Calculated properties

r²SCAN+U gives monoclinic Tl<sub>4</sub>WF<sub>7</sub> (C2/m) an energy above hull of 60 meV/atom and a density of 7.59 g/cm³. r²SCAN+rVV10 predicts that orthorhombic RbMg<sub>2</sub>Cl<sub>5</sub> (Cmcm) has an electron mass (along a) of 0.40 m_e, an electron mass (along c) of 0.42 m_e and an electron mass (along b) of 0.49 m_e. r2SCAN predicts that tetragonal ZrRhIn<sub>5</sub> (P4/mmm) has a unscreened plasma energy of free electrons of 4.91 eV, a least unscreened plasma energy over polarisations of 3.64 eV, a lowest plasmon of 12.75 eV, a sunlight absorbed by an opaque piece of 43 %, a daylight through a 10 nm film of 20 % and a width of hyperbolic range of 0.00 eV. r2SCAN gives triclinic Zr<sub>2</sub>ON<sub>2</sub> (P1) an elastic constant (C45) of 6.6 GPa, an elastic constant (C46) of -0.3 GPa and an elastic constant (C56) of -0.2 GPa. r2SCAN predicts that tetragonal Zr<sub>2</sub>Cu<sub>3</sub> (P4/nmm) has a states at the Fermi level per eV per atom of its element (Zr 4d) of 0.55 and a states at the Fermi level per eV per atom of its element (Cu 3d) of 0.046. r²SCAN+U shifted to the HSE06 gap predicts that YCoTeO6 (P-31c) has an onset of direct absorption at 1 per μm of 4.70 eV, a calculated onset above band gap of 0.07 eV, an onset of direct absorption at 10 per μm of 4.88 eV, a direct absorption at 589 nm of 0.00 per μm and an efficiency of an ideal solar cell 0.5 μm thick by direct absorption of 0.0 %. r2SCAN gives tetragonal Rh<sub>2</sub>InGa<sub>2</sub> (P4/mbm) a resistivity times mean free path along worst axis of 25.6 ×10⁻¹⁶ Ω m². r2SCAN gives orthorhombic elemental iron (Cmcm) a nearest neighbours (Fe–Fe) of 2.41 Å. r2SCAN gives CsBe2PH2 (Cmcm) a mean electron mass of 0.53 m_e. r2SCAN gives orthorhombic Mg<sub>5</sub>Ga (Cmmm) an interband ε2 (0.5 eV) of 74, an interband ε2 (0.75 eV) of 70, an interband ε2 (1 eV) of 68, an interband ε2 (1.25 eV) of 53, an interband ε2 (1.5 eV) of 36 and an interband ε2 (2 eV) of 14. r²SCAN shifted to the HSE06 gap + spin-orbit coupling gives tetragonal LaBiO<sub>2</sub>Te (I4mm) a refractive index at long wavelengths of 3.15, an electronic permittivity of 9.90, a refractive index at 589 nm of 3.42, a birefringence at long wavelengths of 0.358, a birefringence at 589 nm of 0.073 and an onset of direct absorption at 1 per μm of 1.23 eV. HSE06 predicts that tetragonal Ba<sub>2</sub>Se<sub>3</sub> (I4<sub>1</sub>md) has a calculated band gap of 1.55 eV. r²SCAN+rVV10 gives triclinic C<sub>7</sub>H<sub>7</sub>IN<sub>2</sub>O<sub>3</sub> (P-1) an electrons per atom (filled shells, C 2p) of 2.6, a band centre from the valence band top (filled shells, C 2p) of -5.61 eV, an electrons per atom (filled shells, H 1s) of 0.6, a band centre from the valence band top (filled shells, H 1s) of -6.41 eV, an electrons per atom (filled shells, O 2p) of 4.3 and a band centre from the valence band top (filled shells, O 2p) of -4.32 eV. r2SCAN gives tetragonal Fe<sub>4</sub>Pt<sub>5</sub>Al (P4/mmm) a mean Bader basin volume (Fe) of 10.2 Å³, a mean Bader basin volume (Pt) of 18.9 Å³ and a mean Bader basin volume (Al) of 4.4 Å³. r²SCAN+U gives RbPb2UBr8 (P2/m, monoclinic) an effective density of valence states at 300 K of 3e+20 per cm³, a distance to the next valence band of its spin of 0.07 eV and a distance to the valence top of the other spin of 1.90 eV. r2SCAN predicts that cubic RuPtZnAl (F-43m) has an interband ε2 (3 eV) of 9.9 and an interband ε2 (5 eV) of 6.6. r2SCAN gives HfZrTiPd4P4 (Pm) a mean Bader basin volume (Hf) of 13.0 Å³, a mean Bader basin volume (Zr) of 12.9 Å³, a mean Bader basin volume (Ti) of 10.1 Å³, a mean Bader basin volume (Pd) of 17.1 Å³ and a mean Bader basin volume (P) of 18.4 Å³. r2SCAN gives SrEu2PdO5 (P4/mbm) a magnetisation of 1.11 T. r2SCAN predicts that Pt4AuZn (P4/mmm) has a mean Bader basin volume (Pt) of 16.4 Å³, a mean Bader basin volume (Au) of 16.1 Å³ and a mean Bader basin volume (Zn) of 9.9 Å³. r2SCAN predicts that LiPaAsO (P4/nmm) has a states at the Fermi level per eV per atom of its element (Pa 6d) of 0.11, a states at the Fermi level per eV per atom of its element (Pa 5f) of 1.01, a states at the Fermi level per eV per atom of its element (As 4s) of 0.002, a states at the Fermi level per eV per atom of its element (As 4p) of 0.055 and a states at the Fermi level per eV per atom of its element (O 2p) of 0.009. r²SCAN+rVV10 gives trigonal RbYZnCl<sub>6</sub> (P-31c) a hole mass (in the ab plane) of 6.7 m_e. r2SCAN predicts that SrGaS3 (P-1) has an electron mass (at 31° from [1−1−1]) of 0.60 m_e, an electron mass (at 19° from [101]) of 1.1 m_e and an electron mass (at 7° from [110]) of 1.8 m_e. r2SCAN gives triclinic Na<sub>4</sub>MoO<sub>2</sub>N<sub>2</sub> (P-1) a bulk over shear modulus of 1.98, a longitudinal sound speed of 5.41 km/s, a transverse sound speed of 2.97 km/s, a mean sound speed of 3.31 km/s, a Debye temperature of 401 K and a minimum lattice thermal conductivity of 1.0 W/(m K). HSE06 predicts that triclinic KCe(SO<sub>4</sub>)<sub>2</sub> (P-1) has a sizes of the largest moments within atomic spheres (Ce) of 0.95 μB.